Within DFT-r2SCAN, CaFe3Si2 (calcium iron silicide) (P6/mmm, no. 191) is found to have a spectral reflectance R(λ) at 450 nm of 50 %, a spectral reflectance R(λ) at 550 nm of 47 %, a spectral reflectance R(λ) at 633 nm of 54 % and a spectral reflectance R(λ) at 650 nm of 54 %. Within DFT-r2SCAN, Hf2Pt9Ga intermetallic (P4/mmm, no. 123) is found to have a spectral reflectance R(λ) at 450 nm of 59 %, a spectral reflectance R(λ) at 550 nm of 57 %, a spectral reflectance R(λ) at 633 nm of 58 % and a spectral reflectance R(λ) at 650 nm of 58 %. Within DFT-r2SCAN, VCr2Mn intermetallic (I4/mmm, no. 139) is found to have a spectral reflectance R(λ) at 450 nm of 52 %, a spectral reflectance R(λ) at 550 nm of 58 %, a spectral reflectance R(λ) at 633 nm of 55 % and a spectral reflectance R(λ) at 650 nm of 54 %. Rh2HfGe (rhodium hafnium germanide) (I4/mmm, no. 139) was studied in DFT-r2SCAN, where its spectral reflectance R(λ) at 450 nm equals 54 %, its spectral reflectance R(λ) at 550 nm equals 54 %, its spectral reflectance R(λ) at 633 nm equals 55 % and its spectral reflectance R(λ) at 650 nm equals 55 %. ReB2-type tungsten diboride (P63/mmc, no. 194) was studied in DFT-r2SCAN, where its spectral reflectance R(λ) at 450 nm equals 46 %, its spectral reflectance R(λ) at 550 nm equals 53 %, its spectral reflectance R(λ) at 633 nm equals 53 % and its spectral reflectance R(λ) at 650 nm equals 53 %. Mg4Pt2GaSi (magnesium platinum gallium silicide) (P-6m2, no. 187) was studied in DFT-r2SCAN, where its spectral reflectance R(λ) at 450 nm equals 46 %, its spectral reflectance R(λ) at 550 nm equals 51 %, its spectral reflectance R(λ) at 633 nm equals 52 % and its spectral reflectance R(λ) at 650 nm equals 51 %. Within DFT-r2SCAN, YCr2Si2 (yttrium chromium silicide) (I4/mmm, no. 139) is found to have a spectral reflectance R(λ) at 450 nm of 41 %, a spectral reflectance R(λ) at 550 nm of 50 %, a spectral reflectance R(λ) at 633 nm of 54 % and a spectral reflectance R(λ) at 650 nm of 53 %. Within DFT-r2SCAN, RhAu8 intermetallic (I4/mmm, no. 139) is found to have a spectral reflectance R(λ) at 450 nm of 55 %, a spectral reflectance R(λ) at 550 nm of 62 %, a spectral reflectance R(λ) at 633 nm of 69 % and a spectral reflectance R(λ) at 650 nm of 71 %.